Task: estimate the G0W0@ωB97X-D3(BJ)//ωB97X-D3(BJ) result for gaseous TaCl4(OSiMe3) (name: tetrachloro(trimethylsiloxo)tantalum) (remark: not checked against measurements).
Answer: ionization energy of occupied level 1, counted from the highest, degenerate levels grouped 10.8 eV, ionization energy of occupied level 2, counted from the highest, degenerate levels grouped 11.2 eV, ionization energy of occupied level 3, counted from the highest, degenerate levels grouped 11.4 eV, ionization energy of occupied level 4, counted from the highest, degenerate levels grouped 11.4 eV, ionization energy of occupied level 5, counted from the highest, degenerate levels grouped 11.9 eV and ionization energy of occupied level 6, counted from the highest, degenerate levels grouped 12.2 eV

Q: What does r²SCAN give for C on Si's site with added H near the interface of nitrided SiO2 on 4H-SiC(11-20) (interface 1, 0.9 Å inside the 4H-SiC) (remark: one site in one model; not checked against measurements)?
A: The energy gained by moving H from an interstitial site 6.8 Å into 4H-SiC to the bound site, E<sub>F</sub> at the conduction-band edge of 4H-SiC is 2.35 eV.

Task: estimate the CCSD(T)//ωB97X-D3(BJ) result for the gas-phase abstraction Si(CH3)3(N(CH3)2) + F → Si(CH3)3(N(CH2)(CH3)) + HF.
Answer: ΔH<sub>rxn</sub> at 298 K -186.3 kJ mol⁻¹

Q: What does r²SCAN give for a Ga atom (bonded to 4 O; 3.73 Å from the defect) at an O vacancy holding one H (charge +1; as H on metal; the missing O was bonded to 2 In and 1 Ga; nearest metals Ga at 1.7 Å, In at 2.4 Å, In at 2.6 Å, In at 3.3 Å and In at 3.6 Å) in In-Ga-Zn oxide (amorphous, 4:1:1 metal atomic ratio) (remark: not checked against measurements; a learned potential made the glass; without the cell's charged background, about 0.2 eV higher per unit of positive charge; with the core hole its sign may differ)?
A: The ΔE<sub>B</sub>(Ga 1s, initial state) with respect to the pristine-film Ga average is -0.27 eV and the initial-state Ga 1s core-level binding energy shift relative to the same atom in the defect-free structure is 0.10 eV.

Q: What does HSE06 give for Zn_Al near the a-Al<sub>2</sub>O<sub>3</sub>/a-InGa<sub>3</sub>Zn<sub>2</sub>O<sub>8</sub> interface (a-Al<sub>2</sub>O<sub>3</sub> side, 1.3 Å from interface 2, site with 4 O nearest neighbors) (remark: one site in one model; a charge may be bound only by the small cell; this method missed its lab check)?
A: The 0/-1 trap level above the valence band edge of amorphous InGa<sub>3</sub>Zn<sub>2</sub>O<sub>8</sub> is 1.00 eV, the E<sub>CBM</sub>(a-InGa<sub>3</sub>Zn<sub>2</sub>O<sub>8</sub>) − ε(0/-1) is 1.86 eV, the 0/-1 trap level above the valence band edge of amorphous Al<sub>2</sub>O<sub>3</sub> is 0.65 eV and the E<sub>CBM</sub>(a-Al<sub>2</sub>O<sub>3</sub>) − ε(0/-1) is 4.79 eV.

Task: estimate the PBEsol ΔSCF on r²SCAN geometries result for an O atom (bonded to 1 Si at 1.72 Å and 2 Al at 1.84 Å; bonded to the added Si; 3.9 Å into the amorphous Al2O3 from the electrode's outer plane) at Si on Al's site (2.9 Å into the amorphous Al2O3 from the electrode's outer plane) in a stack of TaN(001)/a-Al<sub>2</sub>O<sub>3</sub>/TaN(001) MIM structure with 4.8 added oxygen atoms per nm² (remark: atoms' shifts narrowly missed their lab check; one small model of the interface; the stack has a lower, rebuilt form).
Answer: O 1s chemical shift relative to the same atom in the absence of the defect 0.88 eV, O 1s binding-energy shift excluding final-state screening, vs. the same atom with no defect 0.85 eV and ΔE<sub>B</sub>^final(O 1s), screening term only, vs. the same atom without the defect 0.03 eV

Task: estimate the HSE06 on r²SCAN geometries result for an O atom (bonded to 3 Ga; 2.64 Å from the defect) at an O vacancy (charge +2; the missing O was bonded to 3 Ga; nearest metals Ga at 2.1 Å, Ga at 2.6 Å, Ga at 2.7 Å, Ga at 2.9 Å and Ga at 3.8 Å) in amorphous gallium-zinc oxide (5:1 Ga:Zn) (remark: such values missed their lab check; a learned potential made the glass; includes a lasting rearrangement of the glass).
Answer: nuclear quadrupole coupling constant C_Q of ¹⁷O 5.19 MHz

Task: estimate the HSE06 result for the C-C pair (CP–CP) in indium phosphide (charge +1, spin 1/2, about Cs symmetry, nucleus: In with 3 P at 2.55 to 2.60 Å, with the most spin, mean of 2 alike) (remark: this charge is never the stable one; the isotropic part lacks core polarization).
Answer: principal ¹¹⁵In hyperfine coupling constant of smallest magnitude 930 MHz, ¹¹⁵In A-tensor principal component (middle in magnitude) 938 MHz and A(¹¹⁵In) principal value (largest in magnitude) 1087 MHz

Q: What does PBEsol ΔSCF on r²SCAN+rVV10 geometries give for a surface Zn atom (bonded to O and 2 F, and to Cl of the adsorbate; 0.2 Å below the adsorbate-free surface's top heavy atom) beside intact adsorbed SiMe3Cl on wurtzite ZnO(10-10) fluorinated to 11.9 F/nm² (adsorbate coverage of 0.75 per nm²) (remark: its lab check passed, but had no case like this; the surface is metastable, as it has a lower form; its calibration, in a metal, may not carry over; at best metastable, as a reacted form is lower; a bond of the surface opens)?
A: The BE(Zn 2p3/2) relative to E<sub>vac</sub> of the surface prior to adsorption (single-line experimental calibration) is 1028.45 eV.

Task: estimate the HSE06 result for the Ge-Zn pair (GeAl–ZnAl) in α-alumina [R-3c] (charge -1, spin 1/2, about C3 symmetry, nucleus: Al with 6 O at 1.83 to 1.99 Å, 2.82 Å from the atom with the most spin, mean of 3 alike) (remark: this charge is never the stable one).
Answer: ²⁷Al quadrupolar coupling constant 3.13 MHz, quadrupole asymmetry parameter 0.37, spin-up minus spin-down electron count in the atom's Voronoi cell -0.001 electrons and p-orbital spin population in the atom's PAW sphere -0.001 electrons

Q: What does binary-encounter-Bethe (BEB) theory on Hartree-Fock orbitals with an ωB97M-V threshold give for gaseous Ru(OMe) (name: methoxoruthenium) (remark: not checked against measurements)?
A: The electron-impact ionization rate constant (Maxwellian EEDF, T<sub>e</sub> = 2 eV) is 7.1e-16 m³/s and the electron-impact ionization rate constant (Maxwellian EEDF, T<sub>e</sub> = 3 eV) is 4.1e-15 m³/s.

Q: What does r²SCAN ΔSCF give for the B-Cu pair (B<sub>Si</sub>–Cu<sub>i</sub>) in low quartz (silica) (charge 0, atom: B with 4 O at 1.42 to 1.54 Å, part of the defect) (remark: such values missed their lab check, which had only other elements)?
A: The B 1s XPS chemical shift vs. B on the Si site (q = -1) is 1.34 eV, the initial-state B 1s binding-energy shift with respect to the B_Si defect with charge -1 is 1.43 eV and the core-hole screening contribution to the B 1s binding-energy shift with respect to substitutional B_Si with charge -1 is -0.09 eV.

Q: What does r²SCAN give for an O atom (bonded to 2 In and 1 Ga; 2.87 Å from the defect) at an O vacancy (charge +2; the missing O was bonded to 3 In; nearest metals In at 2.3 Å, In at 2.6 Å, Ga at 2.9 Å, In at 3.3 Å and Ga at 3.4 Å) in amorphous In-Ga oxide (In:Ga = 2:1) (remark: not checked against measurements; a learned potential made the glass; without the cell's charged background, about 0.2 eV higher per unit of positive charge; with the core hole its sign may differ)?
A: The ΔE<sub>B</sub>(O 1s, initial state) with respect to the pristine-film O average is 0.10 eV and the initial-state O 1s core-level binding energy shift relative to the same atom in the defect-free structure is 0.39 eV.

Q: What does PBEsol give for rock salt ZnO with Mn on 8.33% of the cation sites (stress-free, one quasi-random Zn44Mn4O48 cell) (remark: not checked against measurements)?
A: The a-axis lattice parameter is 4.276 Å.

Q: What does rev-vdW-DF2 give for the band of the Si-O stretch of OH bonded to Si (mixed with the motion of the slab's own bonds; the lower in wavenumber of 2 such; 7 modes per cell) at the reacting site before the step O-H* + HfCl4 → O-HfCl3* + HCl on Si(111), with one OH on each top Si atom (1.2 nm² cell) (remark: an idealized termination)?
A: The intensity-weighted harmonic frequency ΣI_iω_i/ΣI_i is 768 cm⁻¹.

Task: estimate the RPBE//rev-vdW-DF2 result for TaH3(cyclo[CCHCHCHCH])Cp adsorbed on N-terminated ε-TaN(10-11) (remark: the same calculation in rev-vdW-DF2 missed its lab check; an adsorbate's ring lies on the surface, and has nearly left its metal).
Answer: formation energy w.r.t. Ta(s) + CH<sub>4</sub>(g) + H<sub>2</sub>(g) 9.74 eV

Q: What does PBEsol give for sphalerite-type Al<sub>0.75</sub>Sc<sub>0.25</sub>N with 8.33% Ti occupancy of the cation sites and 8.33% C occupancy of the anion sites (zero pressure, one Al<sub>32</sub>Sc<sub>12</sub>Ti<sub>4</sub>C<sub>4</sub>N<sub>44</sub> SQS) (remark: not checked against measurements)?
A: The a-axis lattice parameter is 4.525 Å.

Task: estimate the r²SCAN result for an O atom (bonded to 1 Ga and 2 Zn; 3.08 Å from the defect) at interstitial H (charge +1; as a hydroxyl; nearest metals Zn at 2.4 Å, Ga at 2.5 Å, In at 2.7 Å, In at 2.7 Å and In at 3.0 Å) in In-Ga-Zn oxide (amorphous, 5:1:6 metal atomic ratio) (remark: not checked against measurements; a learned potential made the glass; includes a lasting rearrangement of the glass; without the cell's charged background, about 0.2 eV higher per unit of positive charge; with the core hole its sign may differ).
Answer: ΔE<sub>B</sub>(O 1s, initial state) with respect to the pristine-film O average -0.27 eV and initial-state O 1s core-level binding energy shift relative to the same atom in the defect-free structure 0.02 eV

Task: estimate the HSE06 ΔSCF on r²SCAN+rVV10 geometries result for a surface Ga atom (bonded to 3 O, and to Cl of the adsorbate; level with the adsorbate-free surface's top heavy atom) beside reacted Cl2 (split into Cl (on O) and Cl (on Ga)) on bare β-Ga2O3(010) (coverage 0.73 per nm²) (remark: its lab check passed, but had no case like this; the surface is metastable, as it has a lower form; other products may be lower).
Answer: Ga 2p3/2 binding energy shift relative to the substrate peak 1.06 eV

Task: estimate the PBEsol on r²SCAN geometries result for one excess Be atom in methyl-terminated silicate glass (SiCOH) having 2 methyl groups per 3 Si atoms (charge state 0, averaged over cells) (remark: not checked against measurements; the glass is a bond-switching model; charge or spin leaves the guest in some cells; a lower path may be missing).
Answer: activation barrier for moving 10 Å from the ground-state site 3.22 eV

Q: What does r²SCAN+rVV10//rev-vdW-DF2 give for the reaction Rh(C2H4)2(Cp)* → Rh(C2H4)2* + (Cp)* on Rh(211) precovered with 7.3 CO per nm² (periodic surface cell of 1.78 square nanometres) (remark: the same calculation in rev-vdW-DF2 missed its lab check on clean surfaces' barriers; only an estimate, as no saddle converged; the slab's lower magnetic state isn't used; the top lies below the separated reactants or products)?
A: The transition-state level on the energy profile, with the gas-phase reactant as zero is -2.28 eV.

Task: estimate the r²SCAN-D4//ωB97X-D3(BJ) result for the gas-phase oxidative addition of SiH<sub>2</sub>Cl<sub>2</sub> to RhH(PF<sub>3</sub>)<sub>3</sub> to form RhH(SiH<sub>2</sub>Cl)Cl(PF<sub>3</sub>)<sub>3</sub> (remark: the same calculation in ωB97M-V missed its lab check on transition metals' reaction enthalpies; the path may end in a higher isomer of the product).
Answer: ΔH<sub>rxn</sub> at 298 K -32.5 kJ mol⁻¹

Q: What does PBE0-D4//rev-vdW-DF2 give for solid Mo(C9H14N2)(CO)5 (C9H14N2 has SMILES C=CCN1[C-]=[N+](CC=C)CC1) (P21/c molecular solid, 4 f.u. in each primitive cell, hypothetical packing borrowed from the analogous tungsten compound) (remark: the same calculation in rev-vdW-DF2 missed its lab check on differences between like compounds)?
A: The sublimation energy excluding zero-point and thermal contributions is 115.9 kJ mol⁻¹, the sublimation enthalpy ΔH<sub>sub</sub> at 298 K is 110.6 kJ mol⁻¹ and the D4 term of the sublimation energy excluding zero-point and thermal effects is 121.2 kJ mol⁻¹.

Q: What does HSE06-D3(BJ)//r²SCAN+rVV10 give for the reaction Ca(CO)* + CO(g) → Ca(CO)2* at a top Ca atom (originally bonded to 7 F) on CaF2(111) (1.52 nm² cell) (remark: not checked against measurements; a state may be metastable)?
A: The ΔE<sub>rxn</sub> for the ligand-uptake step is 2.78 eV.